Calculated properties

HSE06 hybrid DFT gives an ordered In$_{0.5}$Al$_{0.5}$As$_{0.5}$Sb$_{0.5}$(110) slab in Pmn2$_1$ (t$_{film}$ = 11.2 Å) a nearest-neighbor distance averaged over all atoms of 2.536 Å, an extent of the slab's atomic coordinates along the surface normal of 9.479 Å and a min. internuclear distance of 2.428 Å. HSE06 hybrid DFT predicts that substitutional P on the O site (PO) in NaBi$_3$O$_4$Br$_2$ in Amm2 (1-in-12 replacement) has a calculated largest eigenvalue gap in the neighborhood of the Fermi level of 1.744 eV and a calculated gap between the highest occupied and lowest unoccupied levels of 0.000 eV. EAM (force field) gives Co$_5$Cu$_2$ in P3m1 an incompressibility of 160 GPa. MACE-MPA-0 (machine-learned potential) predicts that CrIr$_4$Ru in Amm2 has a Voigt–Reuss–Hill shear modulus of 190.1 GPa, a modulus of elasticity (Hill average) of 484.6 GPa, a maximum zone-centre vibrational frequency of the computational cell of 263.8 1/cm, a ΔE$_{mix}$ vs. Amm2 CrRu$_5$ and Amm2 CrIr$_5$ of -48.30 meV/atom, a Poisson's ratio from the Hill-averaged bulk and shear moduli of 0.275 and a polycrystalline longitudinal sound velocity of 5.787 km/s.